Simulation summary

With PBEsol ΔSCF on r2SCAN geometries, we obtain for the Y<sub>Hf</sub>-Ti<sub>Hf</sub> associate in monoclinic hafnium oxide (charge -1, atom: O with 1 Ti at 1.82 Å, 1 Hf at 2.15 Å and 1 Y at 2.24 Å, 1.8 Å from the defect) (remark: such values missed their lab check) an O 1s BE shift referenced to the same crystallographic site in the pristine host of -0.21 eV and an O 1s BE shift referenced to the mean over O sites in the pristine host of -0.45 eV.

Calculations on the band of the torsion of OH bonded to Si (mixed with the Si-O stretch of OH bonded to Hf and Si; one mode per cell) at the reacting site after the step O-Hf(OMe)3* → O-HfH(OMe)2* + H2C=O (earlier: Hf(OMe)4 monomer binds at O-H and loses OMe as MeOH) on α-cristobalite SiO2(101) with 4.9 single silanols per nm² (1.6 nm² cell) with rev-vdW-DF2 (remark: not checked against measurements; the product may have lower forms) yield an IR intensity per cell with the field normal to the surface of 1.3 km/mol.

With harmonic transition-state theory on rev-vdW-DF2, we obtain for the bond-breaking step that turns adsorbed CH<sub>3</sub>CHCH<sub>2</sub> into adsorbed CH<sub>3</sub>CHCH plus hydrogen adatom on Si/Ti-terminated Ti<sub>5</sub>Si<sub>3</sub>(0001) (remark: this method missed its lab check on barriers; the program warned about an electronic state) a log₁₀ of the forward rate constant k<sub>f</sub> (s⁻¹) at 200 °C of 7.4, a log₁₀ of the forward rate constant k<sub>f</sub> (s⁻¹) at 300 °C of 8.4, a log₁₀ of the forward rate constant k<sub>f</sub> (s⁻¹) at 400 °C of 9.1, a log10 of the site-normalized backward rate constant in s⁻¹ at unit coverages, 300 °C of -2.9 and a common logarithm of the reaction probability per molecule striking the surface from the gas at 300 °C of 0.0.

Calculations on a 3-atom Rh cluster on Si(111), with one CH3 on each top Si atom (unreacted with the surface) with r2SCAN+rVV10 (remark: this method missed its lab check; may include a change of the surface itself; an atom lies within the surface; the lowest form lies wholly beneath the top layer; the two forms lie at unlike depths, so it's no preference of shape; the flat form may be barely stable, or a saddle; the flat form isn't level) yield an energy of the non-flat (heaped or upright) geometry referenced to the flat-lying geometry of 8.57 eV.

Calculations on a shorted capacitor of wurtzite Ga0.67Sc0.33N (0001) between Al-ended RuAl(001) electrodes (8 cation planes thick, ordered alloy with zigzag chains of the rarer cation, CsCl-type RuAl strained to fit the film, abrupt single-domain model) with PBEsol on r2SCAN+rVV10 geometries (remark: the same calculation in r2SCAN+rVV10 missed its lab check; includes any change in the interface's bonding) yield a ΔΦ<sub>B</sub> for electrons (P away from electrode − P toward electrode) of 0.19 eV.

With r²SCAN, we obtain for the 99 O atoms in amorphous 1:2:1 indium-gallium-zinc oxide (defect-free, quenched sample 6) (remark: not checked against measurements; a learned potential made the glass) a mean O 1s core-level binding-energy shift in the initial-state approximation for the 15 sites coordinated by 2 Ga and 1 Zn, referenced to the mean of all O sites of 0.08 eV, an average initial-state O 1s binding energy shift of the 5 atoms coordinated by 3 Ga, relative to the average over all O atoms of 0.24 eV, a mean O 1s core-level binding-energy shift in the initial-state approximation for the 4 sites coordinated by 1 Ga and 2 Zn, referenced to the mean of all O sites of -0.32 eV, a mean O 1s core-level binding-energy shift in the initial-state approximation for the 4 sites coordinated by 2 In and 1 Ga, referenced to the mean of all O sites of 0.11 eV, a mean initial-state O 1s BE shift from the all-site mean for the 5 sites with 2 In, 1 Ga and 1 Zn nearest neighbours of -0.03 eV and a mean O 1s core-level binding-energy shift in the initial-state approximation for the 4 sites coordinated by 2 In and 2 Zn, referenced to the mean of all O sites of -0.19 eV.

Calculations on thermal ALD of NiSi on Ni/Si-terminated NiSi(010) (axes b < a < c) from Ni(CH<sub>2</sub>CHCH<sub>2</sub>)<sub>2</sub>, then SiH<sub>4</sub> (doses: 10 Pa for 2 s then 100 Pa for 10 s, with 5 s purges) with a mean-field microkinetic model on RPBE//rev-vdW-DF2 (worse than guessing on published processes) (remark: this model missed its lab check; growth from the precursor alone may be false; the precursor already loosens a ligand as it lands; the model has no sink for the precursor's carbon, so any that stays limits growth; saturation is unsure, as dense layers rebuild the surface; self-limited growth, off the film's composition; the amount may depend on the film's assumed reach; the precursor alone deposits more if its residues can form a compound; growth that counts as self-limited may still rise with the dose) yield a net Ni gain per ALD cycle at a substrate temperature of 300 °C of 15 atoms/nm² and a net Si gain per ALD cycle at a substrate temperature of 300 °C of 31 atoms/nm².

Calculations on substitutional S on the Zn site at a perfect screw dislocation in cubic zinc sulfide in F-43m, No. 216 (Burgers vector 1/2⟨110⟩, line along ⟨110⟩, core structure: shuffle set, in the middle of a six-membered ring, one defect per 15.2 Å of line) with r²SCAN (remark: not checked against measurements) yield a Fermi level above the bulk VBM at which the defect at the core changes between charge states +1 and 0 of 0.16 eV, a Fermi level above the bulk VBM at which the defect at the core changes between charge states 0 and -2 of 1.13 eV, an ε(+1/0) − E<sub>VBM</sub> in the bulk of 0.29 eV, an ε(0/-1) − E<sub>VBM</sub> in the bulk of 1.50 eV and an ε(-1/-2) − E<sub>VBM</sub> in the bulk of 1.82 eV.